{"compound": "L10 NiFe", "space_group": "P4/mmm", "method": "CHGNet 0.3.0 (machine-learned potential)", "lowest optical phonon at the zone centre (negative if imaginary) [cm⁻¹]": 129.3}
{"compound": "layered LiCoO2", "space_group": "R-3m", "system": "+1.5% uniaxial strain along [0001]", "method": "DFT (PBEsol)", "lowest optical phonon at the zone centre (negative if imaginary) [cm⁻¹]": 232.7}